SrLa₁₁ (P6/mmm) | DFT (r2SCAN) | rigidity modulus 14.0 GPa | Young's modulus of elasticity 34.8 GPa | Poisson ratio 0.24 | crystal density 5.75 g/cm3 | modulus of hydrostatic compression 22.5 GPa | AU 0.16
BaCu₄Sn₂ (I4/mcm) | DFT (r2SCAN) | rigidity modulus 36.1 GPa | Young's modulus of elasticity 93.8 GPa | Poisson ratio 0.30 | crystal density 7.71 g/cm3 | modulus of hydrostatic compression 77.4 GPa | AU 0.81
LaCoIn₂Bi (P4/mmm) | r2SCAN+rVV10 | rigidity modulus 26.1 GPa | Young's modulus of elasticity 69.6 GPa | Poisson ratio 0.33 | crystal density 8.38 g/cm3 | modulus of hydrostatic compression 69.4 GPa | AU 1.5
CaNi₄Ge₆ (I4̄2m) | DFT (r2SCAN) | rigidity modulus 45.2 GPa | Young's modulus of elasticity 120 GPa | Poisson ratio 0.32 | crystal density 6.86 g/cm3 | modulus of hydrostatic compression 113 GPa | AU 0.45
ZrAu₂Zn (Fm3̄m) | DFT (r2SCAN) | rigidity modulus 21.4 GPa | Young's modulus of elasticity 61.3 GPa | Poisson ratio 0.43 | crystal density 12.9 g/cm3 | modulus of hydrostatic compression 146 GPa | AU 3.8
Ti2Nb8Mo (C2/m) | DFT (r2SCAN) | rigidity modulus 42.4 GPa | Young's modulus of elasticity 117 GPa | Poisson ratio 0.38 | crystal density 8.03 g/cm3 | modulus of hydrostatic compression 168 GPa | AU 0.50
GaZr₄S₈ (R3̄m) | r2SCAN+rVV10 | rigidity modulus 30.0 GPa | Young's modulus of elasticity 64.9 GPa | Poisson ratio 0.08 | crystal density 3.85 g/cm3 | modulus of hydrostatic compression 19.1 GPa | AU 2.6
La₃Pd₂CuAl₃ (P6̄2m) | DFT (r2SCAN) | rigidity modulus 34.5 GPa | Young's modulus of elasticity 90.2 GPa | Poisson ratio 0.31 | crystal density 6.54 g/cm3 | modulus of hydrostatic compression 76.4 GPa | AU 0.60
Sc₄Ru₂PdSn (R3̄m) | DFT (r2SCAN) | rigidity modulus 40.9 GPa | Young's modulus of elasticity 111 GPa | Poisson ratio 0.35 | crystal density 7.00 g/cm3 | modulus of hydrostatic compression 127 GPa | AU 0.67
NiV₂Te₆ (C2/m) | r2SCAN+rVV10 | rigidity modulus 15.1 GPa | Young's modulus of elasticity 39.5 GPa | Poisson ratio 0.31 | crystal density 6.80 g/cm3 | modulus of hydrostatic compression 30.9 GPa | AU 2.2
Mg₈PtIn₂ (Immm) | DFT (r2SCAN) | rigidity modulus 25.1 GPa | Young's modulus of elasticity 64.2 GPa | Poisson ratio 0.28 | crystal density 4.40 g/cm3 | modulus of hydrostatic compression 48.3 GPa | AU 1.4
BaMn2V2O8 (I41/acd) | r2SCAN+U | rigidity modulus 40.3 GPa | Young's modulus of elasticity 105 GPa | Poisson ratio 0.30 | crystal density 4.60 g/cm3 | modulus of hydrostatic compression 84.9 GPa | AU 0.10
LaPd₄CuIn₂ (R3̄m) | DFT (r2SCAN) | rigidity modulus 15.2 GPa | Young's modulus of elasticity 43.4 GPa | Poisson ratio 0.43 | crystal density 9.38 g/cm3 | modulus of hydrostatic compression 99.4 GPa | AU 4.1
Na4Ga3Si3O12Cl (P-43n) | DFT (r2SCAN) | rigidity modulus 25.1 GPa | Young's modulus of elasticity 66.0 GPa | Poisson ratio 0.32 | crystal density 2.85 g/cm3 | modulus of hydrostatic compression 60.1 GPa | AU 0.25
Ir₃S₈ (R3̄) | DFT (r2SCAN) | rigidity modulus 89.2 GPa | Young's modulus of elasticity 216 GPa | Poisson ratio 0.21 | crystal density 7.53 g/cm3 | modulus of hydrostatic compression 124 GPa | AU 0.34
Ba₂Au₃GaSb₄ (P4̄m2) | r2SCAN+rVV10 | rigidity modulus 20.5 GPa | Young's modulus of elasticity 55.6 GPa | Poisson ratio 0.36 | crystal density 8.86 g/cm3 | modulus of hydrostatic compression 66.0 GPa | AU 0.87
Ba4Sr4Mg (I4/m) | DFT (r2SCAN) | rigidity modulus 5.2 GPa | Young's modulus of elasticity 13.3 GPa | Poisson ratio 0.29 | crystal density 2.99 g/cm3 | modulus of hydrostatic compression 10.4 GPa | AU 0.66
AcAgOS (P4/nmm) | DFT (r2SCAN) | rigidity modulus 36.3 GPa | Young's modulus of elasticity 93.7 GPa | Poisson ratio 0.29 | crystal density 7.91 g/cm3 | modulus of hydrostatic compression 72.5 GPa | AU 0.35
VO(PO₄) (vanadyl phosphate) (P4/n) | r2SCAN+rVV10 | rigidity modulus 52.0 GPa | Young's modulus of elasticity 119 GPa | Poisson ratio 0.15 | crystal density 3.51 g/cm3 | modulus of hydrostatic compression 45.1 GPa | AU 2.2
BaSm₂NiO₅ (Immm) | r2SCAN+U | rigidity modulus 68.8 GPa | Young's modulus of elasticity 177 GPa | Poisson ratio 0.29 | crystal density 7.40 g/cm3 | modulus of hydrostatic compression 138 GPa | AU 0.62
C₁₂H₈CuN₄O₂ (P2₁) | r2SCAN+rVV10 | rigidity modulus 7.7 GPa | Young's modulus of elasticity 20.2 GPa | Poisson ratio 0.32 | crystal density 1.77 g/cm3 | modulus of hydrostatic compression 13.7 GPa | AU 4.5
CsRu(NH₃)₆(ClO₄)₂Cl₂ (R3̄) | r2SCAN+rVV10 | rigidity modulus 7.4 GPa | Young's modulus of elasticity 20.0 GPa | Poisson ratio 0.35 | crystal density 2.44 g/cm3 | modulus of hydrostatic compression 21.3 GPa | AU 1.9
Mg4Pt2InAl (P-6m2) | DFT (r2SCAN) | rigidity modulus 43.8 GPa | Young's modulus of elasticity 114 GPa | Poisson ratio 0.30 | crystal density 6.98 g/cm3 | modulus of hydrostatic compression 91.2 GPa | AU 0.20
Ca₃Mg₃Zn₂ (P6̄2m) | DFT (r2SCAN) | rigidity modulus 13.4 GPa | Young's modulus of elasticity 35.4 GPa | Poisson ratio 0.32 | crystal density 2.50 g/cm3 | modulus of hydrostatic compression 32.2 GPa | AU 1.1
LaYGaSi (Amm2) | DFT (r2SCAN) | rigidity modulus 47.0 GPa | Young's modulus of elasticity 115 GPa | Poisson ratio 0.22 | crystal density 5.41 g/cm3 | modulus of hydrostatic compression 68.9 GPa | AU 0.25
Nb₃S (I4̄2m) | DFT (r2SCAN) | rigidity modulus 86.8 GPa | Young's modulus of elasticity 227 GPa | Poisson ratio 0.31 | crystal density 7.93 g/cm3 | modulus of hydrostatic compression 197 GPa | AU 0.06
Hf₈C₄N (R3̄m) | DFT (r2SCAN) | rigidity modulus 111 GPa | Young's modulus of elasticity 277 GPa | Poisson ratio 0.24 | crystal density 12.7 g/cm3 | modulus of hydrostatic compression 180 GPa | AU 0.37
lautite (CuAsS) (Pnma) | DFT (r2SCAN) | rigidity modulus 34.6 GPa | Young's modulus of elasticity 90.1 GPa | Poisson ratio 0.30 | crystal density 4.90 g/cm3 | modulus of hydrostatic compression 76.2 GPa | AU 0.84; vs measured: CuAsS (lautite, Pna21): density 4.9 g/cm³ (measured)
HfCu₂Zn (Fm3̄m) | DFT (r2SCAN) | rigidity modulus 51.1 GPa | Young's modulus of elasticity 137 GPa | Poisson ratio 0.34 | crystal density 10.8 g/cm3 | modulus of hydrostatic compression 145 GPa | AU 1.6
zuktamrurite (iron diphosphide) | DFT (r2SCAN) | rigidity modulus 170 GPa | Young's modulus of elasticity 392 GPa | Poisson ratio 0.15 | crystal density 5.18 g/cm3 | modulus of hydrostatic compression 185 GPa | AU 0.45; vs measured: density 5.07 g/cm³ (X-ray)
ErNiP (P6₃/mmc) | DFT (r2SCAN) | rigidity modulus 70.6 GPa | Young's modulus of elasticity 181 GPa | Poisson ratio 0.28 | crystal density 8.72 g/cm3 | modulus of hydrostatic compression 133 GPa | AU 0.24
Cu₂ZnSiTe₂Se₂ (Fmm2) | DFT (r2SCAN) | rigidity modulus 29.0 GPa | Young's modulus of elasticity 75.4 GPa | Poisson ratio 0.30 | crystal density 5.53 g/cm3 | modulus of hydrostatic compression 62.5 GPa | AU 0.74